First-principles data

We ran HSE06 on InBiTa₂O₈ [P1̄] and found that its largest Bi–ligand distance in the first coordination shell is 2.841 Å.